DFT results

rev-vdW-DF2 predicts that bilayer α-In2Se3 with oppositely polarized layers (tetrahedral sides inward) sliding from AcBbA BcCaB into AcBbA CaAbC registry (P = 8 GPa along the layer normal, ABC notation starting at the bottom, uppercase for anion sites) (remark: not checked against measurements; a layer's own planes slip at some shifts, so it may keep its form only by symmetry; the stacking is a saddle in r2SCAN+rVV10 once the layers' own planes may shear) has a lattice constant (fixed at the lone layer's) of 4.057 Å, a change in the electrostatic potential step (vacuum above minus below) of 19.2 mV and a switchable 2D polarization (half the magnitude of the change in the vertical dipole per area) of 0.085 pC/m.